r2SCAN+rVV10 predicts that the reaction O-Hf(OMe)3* + H2O → O-Hf(OH)(OMe)2* + MeOH (co-reactant's ligand exchange; following O-H* + Hf(OMe)4 → O-Hf(OMe)3* + MeOH; the grafted Hf is bonded to one O and one OH of the surface) on α-cristobalite SiO2(101) with 4.9 single silanols per nm² (1.63 nm² cell) has a length of the newly formed Hf-O bond in the product of 2.04 angstrom.